First-principles data

| crystal | space group | system | method | result |
|---|---|---|---|---|
| Li2Fe2PAs | P4mm, tetragonal | ferromagnetic order | DFT-PBE | electronic density of states near the Fermi level (within about 0.4 eV) 0.548 states/eV per atom; spin polarization near the Fermi level -19.14 %; largest single-site spin moment (m_max) 0.211 μB |
| Sn3Hf3P5N3 | P-6 | on the lattice of Sn3Ge3P5N3 | RPBE | electronic density of states near the Fermi level (within about 0.4 eV) 0.215 states/eV per atom |
| V2NbMoO8 | Pm, monoclinic | - | DFT-PBE | electronic density of states near the Fermi level (within about 0.4 eV) 0.505 states/eV per atom; spin polarization near the Fermi level 53.48 %; largest single-site spin moment (m_max) 1.576 μB |
| CaMg14Nb | P-6m2, hexagonal | -0.8% isotropic strain within the (0001) plane | WC | electronic density of states near the Fermi level (within about 0.4 eV) 0.608 states/eV per atom |